Simulation summary

the gas-phase dissociative ionization e⁻ + Mn(OH)(Me-amd) → Mn(OH) + Me-amd⁺ (rearranged) + 2 e⁻, Me-amd: N,N'-dimethylacetamidinato by PBE0-D3(BJ)//ωB97X-D3(BJ) (remark: not checked against measurements) → 0 K thermochemical limit for the reaction 11.90 eV
pristine surface of amorphous InGaZnO4, N atom (in C4H12HfN2; bonded to 2 C and Hf, and to Zn of the surface) of the adsorbed product of the step Hf(NMe2)3* → Hf(NMe2)2* + NMe2* (earlier: Hf(NMe2)4 dissociates at its bond to NMe2), areal coverage of 0.86 per square nanometer by r²SCAN on r²SCAN+rVV10 geometries (remark: one small patch, and a learned potential made the glass; the product may have lower forms) → initial-state Bader charge of N (no core hole) -1.27 e, net Bader charge of the core-ionized nitrogen atom, core-hole charge included -1.20 e, increase in the adsorbate's Bader electron population with the core hole (an overestimate of the charge transfer) 0.30
gas-phase formation of Mo(CH2CHCH2)3I and CH3CHCH2 from Mo(CH2CHCH2)4 and HI by protonolysis by PW6B95-D3(BJ)//ωB97X-D3(BJ) (remark: the same calculation in ωB97M-V missed its lab check on transition metals' reaction enthalpies) → reaction enthalpy ΔH_r (298 K) -73.7 kJ/mol
zircon (ZrSiO4), lanthanum-fluorine pair (La_Zr–F_O), +1 charge state, S = 1/2, symmetry close to C1 by PBEsol on HSE06 geometries (remark: the defect's images may have set the spin's place) → combined contribution of all fluorine atoms to the net spin magnetisation 0.00 electrons, combined contribution of all lanthanum atoms to the net spin magnetisation 0.01 electrons, combined contribution of all oxygen atoms to the net spin magnetisation 1.02 electrons, combined contribution of all silicon atoms to the net spin magnetisation -0.01 electrons, combined contribution of all zirconium atoms to the net spin magnetisation -0.02 electrons
a free-standing (001) film of 6 cation layers cut from monoclinic (P21/c) Hf0.5Zr0.5O2, Hf and Zr in alternate planes, 2×1 cell, bare, doped with 1 Ce for Hf per 53 Å² cell, dopants in the middle layers by r²SCAN+rVV10 (remark: not checked against measurements) → Ce solution energy with fluorite CeO2 as the Ce source and monoclinic HfO2 as the sink 0.616 eV per Ce
non-crystalline SiO2 with 4.1 surface OH per nm², reaction O-H* + O-Sb(OEt)2* → (O)2Sb(OEt)* + EtOH (later ligand exchange; following O-H* + Sb(OEt)3 → O-Sb(OEt)2* + EtOH; the grafted Sb is bonded to one O of the surface), 1.45 nm² simulation cell by ωB97M-V//r²SCAN+rVV10 (remark: r2SCAN+rVV10 missed its lab check on barriers; one patch of a glass that a learned potential made) → activation barrier 0.81 eV, reverse reaction barrier relative to the adsorbed product state 0.15 eV, energetic span of the reaction path, desorption included (largest rise from any state to a later one) 0.81 eV
(-111) HfF4 surface, reaction Hf(CH3)3* + F* → Hf vacancy + HfF(CH3)3(g) at a top Hf atom (originally bonded to 6 F), in-plane supercell area: 1.78 nm2 by RPBE//r²SCAN+rVV10 (remark: not checked against measurements) → energy cost of releasing the etch product from the surface into the gas phase 0.30 eV
Ti-alloyed polar Pca2₁ HfO2 with Ti on 12.5% of cation sites, biaxially strained (0%) (111) film, single Hf28Ti4O64 SQS, coherent polarization reversal through the tetragonal structure by r²SCAN+rVV10 (remark: not checked against measurements; the tetragonal structure is distorted) → polarization switching barrier 65.6 meV per formula unit, total energy change on polarization reversal with the dopant configuration frozen 2.4 meV per formula unit, switched charge density along c divided by two (P_s) 54.5 μC cm⁻², spontaneous polarization in the film thickness direction 31.8 μC cm⁻²
single In adatom at an A step (with a square microfacet) of Ni(111) by transition-state theory on r²SCAN+rVV10 with RPBE's prefactor (remark: this method missed its lab check on barriers; only a scale, as the barrier is under 3 kT) → terrace hopping rate per path at 25 °C 5.4e+10 s⁻¹, terrace hopping rate per path at 100 °C 9.2e+10 s⁻¹, terrace hopping rate per path at 250 °C 1.7e+11 s⁻¹, terrace hopping rate per path at 400 °C 2.3e+11 s⁻¹
SiH3N(CH3)2* on Si-terminated tetragonal WSi2(112) with O* preadsorbed at 12.9 nm⁻², periodic surface cell of 1.24 square nanometres by rev-vdW-DF2 (remark: the surface itself rearranges; may include a further rebuilding of the surface) → minimum bond length from adsorbed-species nitrogen to surface silicon 1.99 Å, C–N bond distance in the adsorbate 1.50 Å, N–Si bond distance in the adsorbate 1.86 Å, length of the longest Si-H bond within the adsorbed species 1.49 Å
polar orthorhombic (Pca21) Hf0.5Zr0.5O2 with Ba on 6.25% of the cation sites and compensating vacancies on 3.12% of the O sites, (111) film at 0% biaxial strain, one quasi-random Hf15Zr15Ba2O62 cell, single domain, axis 1 the long one and 3 along the polarization as counted from fluorite by r²SCAN (remark: not checked against measurements) → out-of-plane d33,f of a substrate-clamped film -5.19 pm/V
adsorbed Sn6 cluster on the basal plane of monolayer 1T-PtSe2, best structure from the search, no reaction with the substrate by rev-vdW-DF2 (remark: the same calculation in r2SCAN+rVV10 missed its lab check; the program warned about an electronic state) → average binding energy per atom of the supported cluster, free-atom reference (positive = bound) 2.81 eV
an extra In atom in amorphous Zr2Al2O7, Fermi level at mid-gap by DD-PBE0 on r²SCAN geometries (remark: not checked against measurements; a learned potential made the glass) → minimum-energy charge state q 3 e
bulk ZnO (P63mc) in which hafnium occupies 6.25% of the zinc positions (impurity density 2.6×10²¹ cm⁻³), periodic dopant array, charge state q = 0, cell fixed to the undoped r2SCAN lattice, local symmetry 3m, no SOC by LAK on r²SCAN geometries (remark: not checked against measurements; another form is close in energy, and other methods may prefer it) → band velocity renormalization v/v_undoped at the Fermi surface (corrected for Brillouin-zone folding) 0.91, fraction of spectral weight remaining in the unfolded band at the Fermi surface (FS) 76 %, Hf-derived fraction of the band at the Fermi level E_F 4.0 %, projected weight of the undoped band on the atom to be replaced, at the Fermi surface 2.6 %
Al(CH3)3 adsorbed on Mo(321) with an Al precoverage of 5.4 nm⁻², periodic surface cell of 1.11 square nanometres by optB88-vdW//rev-vdW-DF2 (remark: the same calculation in rev-vdW-DF2 missed its lab check on clean surfaces; an adsorbed state may be short-lived; it may split as it lands) → adsorption energy E_ads (negative = bound) -1.52 eV, shift in adsorption energy vs. the clean surface (positive if weaker) 0.85 eV
molybdenum disilicide in I4/mmm, #139, oxygen interstitial, O2 partial pressure of 1 bar, provided no compound precipitates by PBEsol on rescaled r²SCAN geometries (remark: not checked against measurements) → log10 of the equilibrium concentration of dissolved O in atoms per host atom at 100 °C -17.6, log10 of the equilibrium concentration of dissolved O in atoms per host atom at 400 °C -11.9, log10 of the equilibrium concentration of dissolved O in atoms per host atom at 800 °C -9.2
amorphous hydrogenated silicon-rich nitride (SiN:H) with 13 atomic percent hydrogen (simulation cell Si52N56H16), reaction Si-Si + H2 → Si-H + H-Si of one molecule with one Si-Si bond, at a representative 2.37 Å Si–Si bond, attacked Si coordinated by 1 H, 2 N and 1 Si, leaving Si by 2 N and 2 Si at 105°, 115° and 124° to the bond by PBE0-D3(BJ) on r²SCAN+rVV10 geometries (remark: barely checked against measurements; the glass is a bond-switching model; other bonds change too; probably about 0.2 eV too low, to judge by coupled cluster on molecules; the highest of 2 saddles; a higher saddle may lie on the way) → saddle-point energy (isolated molecule + pristine glass taken as zero) 2.28 eV, activation energy relative to the molecule's lowest-energy state next to the bond 0.79 eV
the transition state of the gas-phase addition CrO2Cl2 + NH3 → Cr(NH2O)(OH)Cl2, triplet path, step 2 of 2 by ωB97X-D3(BJ) → magnitude of the imaginary vibrational frequency 1179 cm-1, Hirshfeld charge of the first reactant fragment -0.46 e, N_α − N_β on the first reactant fragment 1.96
*Ti(CH3)Cl3 + *AlI2 → *Ti(CH3)Cl2 + *AlClI2 on Al-terminated Al3Ti(110) by harmonic transition-state theory on optB88-vdW//rev-vdW-DF2 (remark: the same calculation in rev-vdW-DF2 missed its lab check on barriers) → log10 of the forward rate coefficient in s⁻¹ per surface site at 200 °C, for unit coverages of the reactants 8.4, log10 of the forward rate coefficient in s⁻¹ per surface site at 300 °C, for unit coverages of the reactants 9.2, log10 of the forward rate coefficient in s⁻¹ per surface site at 400 °C, for unit coverages of the reactants 9.8, lg(k_rev/s⁻¹) at 300 °C, site-normalised, unit coverages 11.1
silicon carbide in F-43m, #216, pure shear stress on the (001) plane in the [100] direction by r²SCAN → frequency of the softest non-translational phonon mode in a small supercell under 35% shear strain (negative values denote imaginary modes) 5.64 THz
amorphous indium-zinc oxide (5:1 In:Zn), O atom (bonded to 3 In and 1 Zn; 3.83 Å from the defect) at interstitial H (charge +1; as a hydroxyl; nearest metals In at 2.5 Å, In at 2.6 Å, In at 2.7 Å, In at 2.8 Å and In at 3.2 Å) by LAK on r²SCAN geometries (remark: such values missed their lab check; a learned potential made the glass) → oxygen-17 quadrupolar coupling C_Q 2.70 MHz
aqueous cleavage of the Ge-Ge bond of Ge(OH)2-Ge on an edge of a ten-atom cage cut from germanium and capped with H, as on a (100) face (a cluster model of germanium) by water, +3 explicit H2O, pure H2O, direct, no adduct by ωB97M-V/SMD//B3LYP-D4 (remark: this method missed its lab check; rough, as its top isn't a saddle; ωB97M-V's barriers for Ge and SiGe are far above those from measured etch rates) → Gibbs free energy barrier at 25 °C (largest rise from the reactants or any preceding minimum) 129.7 kJ/mol, log10 of the Eyring rate constant per bond (s⁻¹) in pure water at 25 °C -9.9
amorphous indium-gallium oxide (3:1 In:Ga), O atom (bonded to 1 In and 2 Ga; 3.26 Å from the defect) at interstitial H (charge -1; as a hydroxyl; nearest metals In at 2.5 Å, In at 2.5 Å, In at 2.6 Å, In at 2.8 Å and In at 3.2 Å) by HSE06 on r²SCAN geometries (remark: such values missed their lab check; a learned potential made the glass; metals trap two of the electrons, and in HSE06 such forms are almost never as stable as charge +1; includes a lasting rearrangement of the glass) → oxygen-17 quadrupolar coupling C_Q 6.42 MHz
Ni2Al3 in P-3m1, K migration by the vacancy mechanism, on Al's site, paired with a vacancy of Al by PBEsol on r²SCAN geometries (remark: not checked against measurements; an upper bound; activation energies built on it missed their lab check) → activation energy for migration within the (001) plane 3.40 eV, E_m (3D), upper bound 4.04 eV
interstitial hydrogen near the Si3N4/Si(111) heterointerface, within amorphous Si3N4, 5.4 Å off interface 1, attached to 1 N in charge state q = +1, to 1 Si in charge state q = -1 by HSE (remark: one site in one model; its depth differs with its charge; this method missed its lab check; includes rebonding) → mass-weighted structural difference between the equilibrium geometries in charge states +1 and -1 4.7 amu^½ Å
amorphous Ga-Zn oxide (Ga:Zn = 1:2), O atom (bonded to 2 Ga and 1 Zn; 3.05 Å from the defect) at an O vacancy (charge +2; the missing O was bonded to 3 Zn; nearest metals Zn at 1.8 Å, Zn at 1.9 Å, Ga at 3.0 Å, Ga at 3.1 Å and Ga at 3.2 Å) by r²SCAN (remark: such values missed their lab check; a learned potential made the glass; includes a lasting rearrangement of the glass) → oxygen-17 quadrupolar coupling C_Q 5.72 MHz, asymmetry parameter of the nuclear quadrupole interaction 0.60
amorphous indium gallium zinc oxide with an atomic ratio of In:Ga:Zn = 3:2:1, In atom (bonded to 5 O; 3.59 Å from the defect) at interstitial H (charge +1; as a hydroxyl; nearest metals Zn at 2.4 Å, Ga at 2.5 Å, Zn at 2.5 Å, In at 2.9 Å and In at 3.1 Å) by r²SCAN (remark: not checked against measurements; a learned potential made the glass; without the cell's charged background, about 0.2 eV higher per unit of positive charge; with the core hole its sign may differ) → In 1s BE shift (initial state only) vs. mean In BE of the defect-free film 0.45 eV, initial-state In 1s core-level binding energy shift relative to the same atom in the defect-free structure 0.19 eV
gaseous SiH(NMe2)3, name: tris(dimethylamino)silane (3DMAS) by binary-encounter-Bethe (BEB) theory on G0W0 levels//ωB97X-D3(BJ) (remark: this method missed its lab check) → peak electron-impact total ionization cross section (TICS) 29.7 Å²
one added water molecule (whole or as two hydroxyls) in amorphous In-Ga oxide (In:Ga = 2:1), at a site beside a void where it rests at charge 0 as two hydroxyls, with O bonded to Ga at 2.05 Å, In at 2.15 Å, In at 2.35 Å, and O bonded to Ga at 2.10 Å, In at 2.13 Å, In at 2.23 Å by HSE06 (relaxed in HSE06) (remark: a learned potential made the glass; not checked against measurements, and a related check on crystals missed; one site in one model) → dissociation energy ΔE_diss (intact molecule → two hydroxyls) -0.94 eV
amorphous indium-gallium oxide (1:1 In:Ga), O atom (of a hydroxyl; neighbours In at 2.16 Å (which has 5 O), In at 2.36 Å (6 O); H at 0.976 Å; 0.98 Å from the defect) at interstitial H (charge +1; as a hydroxyl; nearest metals In at 2.6 Å, In at 2.6 Å, In at 3.0 Å, In at 3.4 Å and In at 3.4 Å) by LAK with a full core hole on r²SCAN geometries (remark: such values missed their lab check; a learned potential made the glass) → defect-induced shift of the same atom's O K-edge onset 2.26 eV, O K-edge XAS spectral centroid relative to that of the same atom in the absence of the defect 0.62 eV
anatase TiO2:Ta (I41/amd) with Ta_Ti on 6.25% of Ti sites, 1.8×10²¹ cm⁻³, neutral dopants on a regular lattice, r2SCAN cell of the dopant-free crystal, SOC off by TASK on r²SCAN geometries (remark: not checked against measurements) → penetration of the Fermi level into the rigid conduction band of the undoped host filled with as many electrons 0.431 eV, D(E_F) for rigid bands of the pure host at matched electron density 8.7e+21 per eV per cm³
an O vacancy near the interface of amorphous Al2O3 on monolayer WSe2, 3.2 Å into the amorphous Al2O3 from interface 1, total charge +1, reaction: H in the O vacancy → the vacancy + H on a nearby anion by HSE06+D3(BJ) (remark: one path at one site in one model; an end point may not be fully relaxed; may include a change elsewhere in the stack; a higher saddle may be missing; not checked against measurements) → activation energy of the forward reaction 2.83 eV